| Compound | Symmetry | Functional | Theoretical bandgap [eV] |
|---|---|---|---|
| orthorhombic Ag1 B1 Hg2 S4 | No. 31 | r2SCAN+rVV10 | 1.02 |
| triclinic La3CmW6O24 | No. 1 | hybrid DFT (HSE06) | 5.18 |
| tetragonal Cd1 N6 Sn3 Zn2 | No. 122 | hybrid DFT (HSE06) | 0.98 |
| tetragonal B2 Bi1 Se4 | No. 126 | hybrid DFT (HSE06) | 2.54 |
| orthorhombic Ge1 O4 Rb1 Y1 | No. 62 | r2SCAN+rVV10 | 4.00 |
| cubic Cd2 S4 Si1 | No. 227 | hybrid DFT (HSE06) | 1.45 |
| tetragonal Be2 Hg1 Te3 | No. 119 | HSE06 with spin-orbit coupling | 1.62 |
| Ta2CuN | P63/mmc | DFT (r2SCAN) | 0.00 |
| hexagonal Bi2 O9 Si3 | No. 176 | hybrid DFT (HSE06) | 5.27 |
| orthorhombic K1 S12 Zr14 | No. 65 | DFT (r2SCAN) | 0.00 |
| orthorhombic As2 Cs4 S2 Zn3 | No. 66 | HSE06+D3 | 2.36 |
| monoclinic O15 Ti8 | No. 12 | DFT (r2SCAN) | 0.23 |